Calculated properties

- Zn₃SeTe₂ (No. 119): PBEsol (remark: doubtful) low-frequency dielectric constant 11.7
- ThTi₂O₆ (thorium titanate) (No. 15), uniaxial [010] strain of +1%: r2SCAN electron effective mass 3.15 m0